First-principles data

B1 magnesia, Na-H pair (Na<sub>Mg</sub>–H<sub>i</sub>), charge -1, spin 1/2, about C3v symmetry, nucleus: Mg with 1 H at 1.86 Å and 6 O at 2.09 to 2.19 Å, 1.86 Å from the atom with the most spin, mean of 3 alike by DD-PBE0 on HSE06 geometries (remark: this charge is never the stable one; the isotropic part lacks core polarization) => isotropic HFCC of magnesium-25 2.45 MHz, anisotropic ²⁵Mg hyperfine coupling constant b (A∥ = a + 2b) -0.85 MHz